Simulation summary

SOGGA11 gives VCr$_2$Co$_3$Rh$_2$ in C2/m (remark: doubtful: it includes the strain energy of another functional's geometry) a mixing energy relative to VCr$_2$Rh$_5$ and VCr$_2$Co$_5$ in the I4/mmm structure of -0.923 meV/atom.
r2SCAN predicts that VCr2CoRh4 in I4/mmm (remark: doubtful: it includes the strain energy of another functional's geometry) has a mixing energy relative to VCr$_2$Rh$_5$ and VCr$_2$Co$_5$ in the I4/mmm structure of 28.43 meV/atom.